Computed values

PBE predicts that RbKLa2S4 in C2/m (remark: doubtful) has a me* of 0.74 m0.
LDA gives osmium diantimonide in Pnnm (+2% uniaxial strain along [100]) (remark: doubtful: the gap is so narrow that the bands may be inverted) a me* of 0.60 m0.
PBE predicts that ZrSi3O8 in P2/m (remark: doubtful) has a me* of 0.83 m0.
PBE+D4 gives a sheet of indium monosulfide a me* of 0.24 m0.
PBEsol gives In2GeSnO7 in Cm a me* of 0.22 m0.
PBEsol predicts that TiSiC2 in P3m1 (-1% biaxial strain in the (11-20) plane) (remark: doubtful: the k-points may have missed a band edge, or a crossing of bands) has a me* of 0.82 m0.
PBEsol predicts that Cd2ZnS2Se in P3m1 (+1.5% biaxial strain in the (0001) plane) has a me* of 0.10 m0.
LDA gives calcium titanium oxide in Pnma a me* of 0.70 m0.
PBE predicts that Y2Ga3Al2N7 in R3m has a me* of 0.40 m0.
WC gives Sc3Ga2N5 in C2/m (-1.5% biaxial strain in the (001) plane) (remark: doubtful) a me* of 0.41 m0.
LDA gives Mg7ZnO8 in Cmmm (-0.75% uniaxial strain along [100]) a me* of 0.36 m0.
PBEsol gives Pb2TiSnO6 in I4mm a me* of 0.32 m0.
PBEsol predicts that ScGa2In3N6 in Cm has a me* of 0.13 m0.
LAK gives Li2AgSbBr6 in Fm-3m a me* of 0.29 m0.
SCAN gives Cs2PtC2 in P-3m1 (+4.5% uniaxial strain along [0001]) a me* of 0.42 m0.
r²SCAN predicts that dicesium trisulfide in Cmc2_1 (+3.6% shear strain between [010] and [001]) has a me* of 0.68 m0.
optB86b-vdW predicts that SnSi3O8 in P-4 has a me* of 0.79 m0.
MS2 predicts that cubic aluminum nitride in F-43m (at 3 GPa) has a me* of 0.37 m0.
revTPSS predicts that Bi2FeAlO6 in R3 (+1.6% biaxial strain in the (11-20) plane) (remark: doubtful) has a me* of 5.95 m0.
PBE predicts that Al2CS in R3m (-3.6% biaxial strain in the (0001) plane, other dimensions held) has a me* of 0.32 m0.
MS2 gives YInAlN3 in C2/m a me* of 0.17 m0.
MS2 gives MgCdSn2O6 in R3 a me* of 0.22 m0.
r²SCAN predicts that SnGeN2 in Ima2 has a me* of 0.26 m0.
PBE+D3 predicts that LiNbO3-type ZnGeO3 in R3c has a me* of 0.19 m0.
PBE predicts that GaVO4 in Cmmm has a me* of 0.73 m0.
rev-vdW-DF2 gives ScB2N3 in Amm2 (on the lattice of AlB2N3) a me* of 0.55 m0.
rSCAN predicts that Li2TaNbO6 in R-3 (-2.4% uniaxial strain along [0001]) has a me* of 0.65 m0.
PBE+D3(BJ) predicts that Ga5Al3Se8 in P3m1 (-2% biaxial strain in the (0001) plane) has a me* of 0.52 m0.
r2SCAN+D3(BJ) predicts that TiSiO4 in P2 (remark: doubtful) has a me* of 6.80 m0.
PW91 gives hafnium titanate in Cm (+3% biaxial strain in the (010) plane, other dimensions held) (remark: doubtful) a me* of 6.47 m0.
PBEsol gives CdZn3Se4 in Amm2 a me* of 0.08 m0.
PBEsol gives Rb2TaNbO6 in Pmm2 (at 5 GPa) a me* of 0.43 m0.